Q: What does r2SCAN+rVV10 on rescaled PBEsol geometries give for the open step edge parallel to [1-100] between (0001) terraces of cobalt (#194) (1 ML high, unreconstructed) (remark: this method missed its lab check; not resolved from 1)?
A: The step energy per length relative to the close-packed steps (A and B alternating) is 1.01.